crystal	symmetry	system	functional	remark	mean density of states in a window of roughly ±0.4 eV centred on E$_{F}$ [states/eV per atom]
CsTcCl6	R-3m	-	DFT (r2SCAN)	doubtful: the average over energy may be far from the value at the Fermi level itself, and can even change the other way	0.908
LaCoC	P42/mmc	neutral H interstitial, 24-atom cell	hybrid DFT (HSE06)	-	0.351